First-principles data

[r²SCAN] NiSc2Mg (space group P4/mmm), silver substituting for magnesium (Ag(Mg)), 1 out of 8: lattice constant a = 3.201 Å, lattice constant c = 7.522 Å, mean distance from the doped site to its 12 nearest neighbours = 3.163 Å, change in volume per atom = -2.250 %